[DFT (r2SCAN)] triclinic Li₆Sn₄O₁₁ (#2): nearest neighbours (Li–O) = 1.95 Å, nearest neighbours (Sn–O) = 2.03 Å
[DFT (r2SCAN)] tetragonal Ag₅Zn₄Al (#123): nearest neighbours (Ag–Zn) = 2.71 Å, nearest neighbours (Ag–Al) = 2.74 Å
[DFT (r2SCAN)] monoclinic PtAl₃ (#11): volume = 16 Å³ per atom
[DFT (r2SCAN)] stibiocolumbite (NbSbO₄): mean electron mass = 4.40 electron masses